DFT results

[PET-OMat-S (machine-learned potential)] Hf₂Ni₈AsP₃ in Amm2: shear modulus (VRH average) = 76.64 GPa, Hill-averaged Young's modulus = 202.7 GPa, maximum phonon frequency at Γ (simulation cell) = 395.5 cm-1, ΔE_mix vs. P42/mnm HfNi₄As₂ and P42/mnm HfNi₄P₂ = 3.471 meV per atom, νH = 0.322, longitudinal sound speed in the polycrystalline material = 5.548 km/s
[r2SCAN] TaW₂Mo₂ in C2/m, (100) slab, 19.4 Å film: WF = 4.35 eV
[PBEsol] Al₃NP₂ in P3m1, (112̄0) slab, 5.4 Å film: mean NN distance = 2.094 Å, vertical distance between the film's topmost and bottommost nuclei = 4.349 Å, shortest interatomic contact = 1.814 Å
[LDA] ReRu in P3̄m1, (101̄0) slab, 7.1 Å film (remark: doubtful: it includes the strain energy of another functional's geometry): surface energy γ = 3.46 J/m2
[AM05] Al2AsBi in P3m1, (11-20) surface, 6.4 Å film: IP = 4.50 eV
[PBE] V₂TaNbO₈ in Immm: average DOS within approximately ±0.4 eV of the Fermi level = 0.515 states/eV per atom, spin polarization ratio near the Fermi energy = 87.53 %, maximum local spin moment = 1.675 Bohr magnetons, ΔE_mix vs. Cmmm VNbO₄ and Cmmm VTaO₄ = -0.216 meV per atom
[PBEsol] SnGeN₂ in Ima2, (010) slab, 3.8 Å film: surface energy γ = 1.23 J/m2
[PBEsol] Mn₃ZnCo₂Ga₂N₂ in Fmmm (remark: doubtful: it includes the strain energy of another functional's geometry): formation energy from the elements = -0.12 eV/atom
[optB88-vdW] MoSeTe in P3m1, two-dimensional crystal, 1 layer (remark: doubtful): conduction band minimum below the vacuum level = 4.37 eV
[HSEsol] cubic BaCl2 in Fm-3m, (110) surface, 12.9 Å film: IP = 7.10 eV
[LDA] KSn2Br5 in I4/mcm, neutral Sn vacancy, 32-atom cell: calculated width of the largest electronic gap close to EF = 1.678 eV, calculated electronic gap between occupied and empty levels = 0.685 eV
[PBE] Fe2Ni2AuCu in Pm, neutral Cu-on-Ni antisite (next to 2 Au, 1 Cu, 3 Fe and 6 Ni), 36-atom cell: average nearest-neighbor outward relaxation at the defect site = 0.016 Å, maximum atomic displacement in the host lattice = 0.027 Å
[PET-OMAD-S (machine-learned potential)] In₂AsSb in P3m1, (112̄0) slab, 6.7 Å film: surface energy γ = 0.41 J/m2
[r2SCAN0] NiHfO₃ in R3̄: net magnetic moment μ = 0.40 μB per atom
[SCAN] HfSnC₂ in Cm (remark: doubtful): orientationally averaged effective hole mass (harmonic average) = 2.390 mₑ
[RPBE] MgH2MoO5 in P-1, neutral O vacancy (site 2 of 5), 36-atom cell, from the pure elements (remark: doubtful: it includes the strain energy of another functional's geometry): defect formation energy = 5.00 eV
[PBEsol] Co₂Ni₂Al₃In in I4mm: average DOS within approximately ±0.4 eV of the Fermi level = 0.546 states/eV per atom, ΔE_mix vs. P4/mmm CoNiIn₂ and P4/mmm CoNiAl₂ = 45.16 meV per atom
[SevenNet-0+D3(BJ) (machine-learned potential)] BiBr3 in C2/m: shear modulus (VRH average) = 5.69 GPa, Hill-averaged Young's modulus = 14.66 GPa, νH = 0.288
[PBEsol] Mg₂Hg in Pnma, Hg-site Al (Al_Hg), 1 in 8: substitution energy = 1.00 eV
[PBEsol] La₄N₃HF₂ in Pm (remark: doubtful: the cell and its end members may not have kept one structure): ΔE_mix vs. P2/m La₄N₃F₃ and P2/m La₄N₃H₃ = -0.368 meV per atom
[r2SCAN] ilmenite-type ZnTiO₃: atomic volume = 10.3 Å3/atom
[PBE] In3Al2P3As2 in R3m, (11-20) surface, 8.3 Å film: mean NN distance = 2.477 Å, vertical distance between the film's topmost and bottommost nuclei = 7.285 Å, shortest interatomic contact = 2.339 Å
[r2SCAN] WTiO₄ in Cmmm, (010) slab, 13.7 Å film: WF = 4.70 eV
[revTPSS] LaYTa₂O₈ in P2, neutral antisite Y on the Ta sublattice (Y_Ta) (site 2 of 2), 24-atom cell (remark: doubtful): total magnetic moment per cell = 0.152 Bohr magnetons, maximum local spin moment = 0.108 Bohr magnetons